Au1 Co8 (space group I4/mmm, no. 139), (001)-oriented surface, 3.5 Å film / PBEsol / work function Φ: 4.90 eV